Calculated properties

PBEsol on r²SCAN+rVV10 geometries gives tetragonal (P4mm) PbTiO3(001) sandwiched between short-circuited Pt(001) electrodes (9 cation planes thick, ending in PbO, fcc Pt strained to fit the film, abrupt single-domain model) (remark: the same calculation in HSE06 missed its lab check; the film is so thin that its interfaces distort its middle) an n-type Schottky barrier with polarisation pointing away from the interface of 1.04 eV, an electron barrier Φ_e at the interface with positive bound polarization charge of 0.80 eV, a hole Schottky barrier height with polarization pointing away from the interface of 0.63 eV and a hole injection barrier at the electrode to which the polarization points of 0.87 eV. PBEsol gives perovskite SrTiO3 ((110) film at -0.5% biaxial strain, space group P1, pseudocubic axes a ≤ b) (remark: not checked against measurements; its symmetry isn't settled) an a-axis length of 3.890 Å, a lattice parameter b of 3.892 Å, a lattice constant c of 3.873 Å, a V_f.u. of 58.64 Å^3, an average cation–anion–cation bond angle between linked octahedra of 170.5 ° and a largest departure of a unit-cell angle from 90° of 0.5 °.